Computed values

derived from HSE06, and from the study of self-trapping (r²SCAN+rVV10, with the carrier's self-interaction removed) predicts that Al$_{8}$O$_{7}$Cl$_{8}$ (#2) has a calculated band gap less the depth of the self-trapped hole's level of 1.47 eV.

derived from HSE06, and from the study of self-trapping (r²SCAN, with the carrier's self-interaction removed) gives BaTe$_{2}$O$_{6}$ (#63) a calculated band gap less the depth of the self-trapped hole's level of 1.52 eV.